{"formula": "Y2Be2MnSi2O10", "sg": "P21/c, monoclinic", "xc": "r²SCAN+U", "remark": "the magnetic order is undecided", "net spin moment [μ_B/atom]": 0.00}
{"formula": "NiCu2Al3", "sg": "P-3m1", "xc": "revTPSS", "cell volume per atom [Å³ per atom]": 12.4}